## C<sub>2</sub>H<sub>6</sub> adsorbed on the Mo(111) surface
detailed balance with unit sticking on optB88-vdW//rev-vdW-DF2 results
remark: the same calculation in rev-vdW-DF2 missed its lab check on binding energies
log10 k<sub>des</sub> (s⁻¹) at 200 °C: 11.3
log10 k<sub>des</sub> (s⁻¹) at 300 °C: 11.7
log10 k<sub>des</sub> (s⁻¹) at 400 °C: 12.0

## CF<sub>3</sub>CHO adsorbed on the Rh(111) surface
detailed balance with unit sticking on rev-vdW-DF2 results
remark: this method missed its lab check on binding energies
log10 k<sub>des</sub> (s⁻¹) at 200 °C: 5.6
log10 k<sub>des</sub> (s⁻¹) at 300 °C: 7.7
log10 k<sub>des</sub> (s⁻¹) at 400 °C: 9.2

## adsorbed SiH<sub>3</sub>F on Si-terminated tetragonal MoSi<sub>2</sub>(112)
detailed balance with unit sticking on r2SCAN+rVV10//rev-vdW-DF2 results
remark: the same calculation in rev-vdW-DF2 missed its lab check on binding energies
log10 k<sub>des</sub> (s⁻¹) at 200 °C: 12.0
log10 k<sub>des</sub> (s⁻¹) at 300 °C: 12.4
log10 k<sub>des</sub> (s⁻¹) at 400 °C: 12.7

## CH<sub>3</sub>CHO adsorbed on the Ru(0001) surface
detailed balance with unit sticking on optB88-vdW//rev-vdW-DF2 results
remark: the same calculation in rev-vdW-DF2 missed its lab check on binding energies
log10 k<sub>des</sub> (s⁻¹) at 200 °C: 5.5
log10 k<sub>des</sub> (s⁻¹) at 300 °C: 7.6
log10 k<sub>des</sub> (s⁻¹) at 400 °C: 9.1